DFT-PBEsol run on Nb2WO8 (Cm, No. 8) finished: mean distance from the Nb site to its 2 nearest neighbours = 1.853 Å